Simulation summary

compound  symmetry  functional  remark  mixing enthalpy (reference states: Ti and Nb, both in space group P6/mmm) [meV/atom]
Ti5Nb  P6/mmm  GGA-PBEsol  doubtful: the cell and its end members may not have kept one structure  20.62